Simulation summary

formula; symmetry; system; theory; remark; result
SrCuP2O7; P21/c; neutral O vacancy, site 4e at 0.48 0.64 0.15, O-rich; r2SCAN; -; "unrelaxed formation energy 4.81 eV; change of net moment 0.0 μB"
η-Nb3Fe3N (110); Fd-3m; top layer half a layer of Fe, then Nb2Fe3N; r2SCAN; -; work function 3.83 eV
ordered Mg0.5Cd0.5SiP2; I-4; V_P center; r2SCAN with HSE06 band edges; -; "transition level above valence band (+3/+2) 0.29 eV; transition level below conduction band (+3/+2) 1.82 eV; transition level above valence band (+2/+1) 0.34 eV; transition level below conduction band (+2/+1) 1.77 eV; transition level above valence band (+1/0) 1.02 eV; transition level below conduction band (+1/0) 1.09 eV"
ZnMo2O7; P21; Nb on Mo's site, site 2a at 0.39 0.62 0.34; r2SCAN with HSE06 band edges; further charges may be stable; "transition level above valence band (+1/-1) 1.77 eV; transition level below conduction band (+1/-1) 3.08 eV"